Calculated properties

We ran r2SCAN on a 2D form of ZrSSe (remark: doubtful) and found that its electron affinity is 5.62 eV.
We ran N12-SX on a 2D form of InB3N2P2 (remark: doubtful) and found that its electron affinity is 3.47 eV.
We ran PBEsol on a 2D form of MoWS3Se (uniaxial strain εyy = +1%, y in-plane and ⊥ shortest lattice vector) (remark: doubtful) and found that its electron affinity is 4.25 eV.
We ran LDA on a sheet of ScSb3Se4Te2 (+2% uniaxial strain in its plane, at right angles to a shortest lattice vector) (remark: doubtful) and found that its electron affinity is 5.01 eV.
We ran HSE06@PBE on a 2D form of ZnSnSe2 (+3.6% in-plane biaxial strain) (remark: doubtful) and found that its electron affinity is 4.45 eV.
When a sheet of InSe is calculated with vdW-DF-C09, the electron affinity is 4.35 eV.
When a 2D form of Sn2SeTe (+1.2% in-plane biaxial strain) is calculated with PBEsol, the electron affinity is 3.83 eV.
We ran PBEsol on a 2D form of MoWO6 (-0.8% in-plane biaxial strain) (remark: doubtful) and found that its electron affinity is 7.15 eV.
When a 2D form of MoW3S7Se is calculated with r2SCAN (remark: doubtful), the electron affinity is 3.98 eV.
When a 2D form of AuF (lattice fixed to that of TlF) is calculated with rVV10, the electron affinity is 6.32 eV.
We ran PBEsol on a 2D form of MgSnSSe (+0.75% in-plane biaxial strain) (remark: doubtful) and found that its electron affinity is 4.32 eV.
When a sheet of ScAlCl6 (+1.5% biaxial strain in its plane) is calculated with r2SCAN, the electron affinity is 4.16 eV.
We ran LDA on a 2D form of AlSe (+2% in-plane biaxial strain) and found that its electron affinity is 4.12 eV.
When a 2D form of ScSbSe3 is calculated with LAK (remark: doubtful), the electron affinity is 5.12 eV.
When a 2D form of Sn3S4Se2 (+1.5% in-plane biaxial strain) is calculated with PBEsol, the electron affinity is 5.29 eV.
We ran PBEsol on a 2D form of As2Te3 and found that its electron affinity is 4.15 eV.
When a 2D form of Mo2WS6 (+4.5% in-plane biaxial strain) is calculated with TASK, the electron affinity is 4.89 eV.
We ran optPBE-vdW on a 2D form of MoSnS4 and found that its electron affinity is 5.98 eV.
We ran HSE06@PBE on a 2D form of Ga2InTeSe2 (uniaxially strained in-plane by +3%, normal to a shortest lattice vector, remaining dimensions unchanged) (remark: doubtful) and found that its electron affinity is 3.96 eV.
We ran PBEsol on a sheet of Pb4Se3Te (remark: doubtful) and found that its electron affinity is 3.34 eV.
When a 2D form of YI3 is calculated with PBEsol+U, the electron affinity is 3.83 eV.
We ran PBEsol on a 2D form of Sn2HfSe6 and found that its electron affinity is 5.57 eV.
When a 2D form of CuCl2 (uniaxial strain εyy = +2.4%, y in-plane and ⊥ shortest lattice vector) is calculated with HSE03 (remark: doubtful: this k-mesh is coarse for a metal), the electron affinity is 5.58 eV.
When a 2D form of In2BrI is calculated with HSEsol (remark: doubtful), the electron affinity is 4.93 eV.
When a sheet of CdGe5O6 is calculated with r2SCAN (remark: doubtful), the electron affinity is 3.47 eV.
We ran PBEsol on a 2D form of GeBiSbS4 (remark: doubtful) and found that its electron affinity is 5.91 eV.
When a 2D form of InSiTe3 (-3% in-plane biaxial strain) is calculated with LDA, the electron affinity is 4.33 eV.
When a sheet of HfZrTi2Se8 is calculated with HSE06, the electron affinity is 5.18 eV.
When a 2D form of NpI3 is calculated with PBEsol+U, the electron affinity is 3.90 eV.
We ran r2SCAN on a 2D form of GaIn3Te4 (uniaxial ε = +1.5% along the shortest lattice translation) (remark: doubtful) and found that its electron affinity is 4.09 eV.
We ran PBEsol on a 2D form of As2Sb2STe5 and found that its electron affinity is 4.26 eV.
We ran SCAN on a sheet of ZrSe3 (+4.8% biaxial strain in its plane) and found that its electron affinity is 4.50 eV.